Calculated properties

crystal	symmetry	system	theory	remark	result
HfSn2S5Se	Cm	two-dimensional (2D) nanosheet, 2 layers	r²SCAN+D3(BJ)	-	hole conductivity effective mass (directional harmonic mean) 0.394 m0
ScGe2NbO8	I-4m2	-	DFT (PBEsol)	-	hole conductivity effective mass (directional harmonic mean) 2.644 m0; isotropic shear modulus μ (Hill approximation) 85.19 GPa; Young's modulus (Voigt–Reuss–Hill average) 224.7 GPa; c11 349.8 GPa; c12 88.39 GPa; c13 141.2 GPa
MgHgZnTe3	P3m1	-	PBE+D3	-	hole conductivity effective mass (directional harmonic mean) 0.128 m0
CsRb3Li2In2Cl12	R3m	-	vdW-DF	-	hole conductivity effective mass (directional harmonic mean) 1.874 m0; energy of mixing ΔE_mix (reference states: Cs2LiInCl6 and Rb2LiInCl6, both in space group R-3m) 0.928 meV atom⁻¹
Ga4AlSb5	R3m	-	DFT (PBE)	doubtful: the gap is so narrow that the bands may be inverted	hole conductivity effective mass (directional harmonic mean) 0.042 m0
Ga4C3	R-3m	-	DFT (PBE)	doubtful: the gap is so narrow that the bands may be inverted	hole conductivity effective mass (directional harmonic mean) 0.361 m0
Sc6AlIn3N10	Pm	-	DFT (PBEsol)	-	hole conductivity effective mass (directional harmonic mean) 0.566 m0; energy of mixing ΔE_mix (reference states: Sc3In2N5 and Sc3Al2N5, both in space group R-3m) 23.28 meV atom⁻¹
In2Ga4P2Sb3As	P1	-	r2SCAN meta-GGA	-	hole conductivity effective mass (directional harmonic mean) 0.088 m0; energy of mixing ΔE_mix (reference states: InGa2PAs2 and InGa2PSb2, both in space group Imm2) 9.495 meV atom⁻¹
Mo4Se5S3	Cm	-	r²SCAN+D3(BJ)	-	hole conductivity effective mass (directional harmonic mean) 0.851 m0
BiSbScFeO6	R3	-	DFT-LDA	-	hole conductivity effective mass (directional harmonic mean) 4.606 m0; largest local magnetic moment (spin contribution) 4.051 μB; energy of mixing ΔE_mix (reference states: Bi2ScFeO6 and Sb2ScFeO6, both in space group R3) -6.533 meV atom⁻¹
CsKAgSbCl6	F-43m	-	DFT (PBE)	-	hole conductivity effective mass (directional harmonic mean) 0.367 m0
tetragonal sodium thiophosphate	P-42_1c	-	DFT (PBE)	-	hole conductivity effective mass (directional harmonic mean) 1.065 m0